compound	space group	system	functional	remark	result
columbite-type zinc metavanadate	-	O vacancy, 8d site (0.08, 0.12, 0.6)	r2SCAN with HSE06 band edges	further charges may be stable	emission width at 300 K (hole capture at charge +1) 0.58 eV
Li5TaO5	C2/m	Li vacancy, site 2a at 0 0 0	r2SCAN with HSE06 band edges	-	unpaired electrons (charge +2) 1; unpaired electrons (charge +1) 0.00; unpaired electrons (charge 0) 1; unpaired electrons (charge -1) 0.00
InV<sub>3</sub>O<sub>8</sub>	P1, no. 1	-	r2SCAN+U	-	energy above hull 88 meV/atom; density 4.41 g/cm³
Cd<sub>2</sub>SeS	P3m1, no. 156	(10-10) surface plane, outermost layer CdS, subsurface CdSe, from the bulk band edges	HSE06	-	ionization energy 6.31 eV
Ca<sub>2</sub>VO<sub>4</sub>Cl	Pbcm, no. 57	Li substituting for Ca, Wyckoff 4d, x = 0.36, y = 0.53, z = 0.25	HSE06	further charges may be stable	transition level above valence band (0/-1) 0.81 eV; transition level below conduction band (0/-1) 4.12 eV
Zr<sub>3</sub>Al<sub>4</sub>C<sub>6</sub>	R-3m, no. 166	(10-11) surface plane, outermost layer C, subsurface Zr and Al	r²SCAN	-	outer atoms move out from slab middle (C) -0.35 Å
AgBSe<sub>2</sub>	I-42d, no. 122	(110) surface plane, outermost layer Se, subsurface AgB	r²SCAN	-	computed gap at face 1.77 eV
LaCu2In	Fm-3m	(100) surface, ending in half a plane of Cu over LaIn	r²SCAN	-	surface energy 1.02 J/m2